First-principles data

crystal & functional & remark & E_TS − E_IS, with the reactants adsorbed separately as the initial state [eV] \\
\hline
*MoBr₄ + *B → *MoBr₃ + *BBr on Mo(110) & optB88-vdW//rev-vdW-DF2 & the same calculation in rev-vdW-DF2 missed its lab check; only an estimate, as no saddle converged; a reactant or product has no intact minimum; further bonds break past the saddle & 0.88 \\
the reaction CCHCHCHC* + O* → CCHCCHC* + OH* on Ru(0001) & r2SCAN+rVV10//rev-vdW-DF2 & the same calculation in rev-vdW-DF2 missed its lab check; the barrier may be too low, as DFT didn't follow the whole path & 2.64 \\